According to HSE06, PtSrAs in P-6m2 has a density of states within about 0.2 eV of the Fermi level of 0.391 states/eV per atom and a mean Fermi velocity of 7.454 10⁵ m/s.

At the Stillinger-Weber (force field) level, Cd2Hg3S3Se2 in Imm2 (-1.2% biaxial strain in the (001) plane) shows a volume of 26 Å³/atom.

At the rVV10 level, Bi3S3Te2 in I4/mmm shows a calculated band gap of 0.0 eV.

According to PBEsol, SnIn2Te in I-42d (remark: without LO-TO splitting) has a top optical phonon of 192 cm-1.